{"compound": "rhombohedral Hf5Si", "space_group": "R32", "method": "vdW-DF2", "calculated bandgap [eV]": 0.00}
{"compound": "trigonal HfNbSi2C4", "space_group": "P3m1", "method": "HSE", "N(E) within ~0.2 eV of EF [states/eV per atom]": 0.328, "Hill shear modulus [GPa]": 55.93, "aggregate Young's modulus Y (VRH) [GPa]": 153.1, "C11 [GPa]": 306.3, "C12 [GPa]": 136.3, "C13 [GPa]": 120.0}